Computed values

compound; symmetry; theory; states at the Fermi level [per eV per atom]
AlRhRuSi; F-43m, cubic; DFT (r2SCAN); 0.30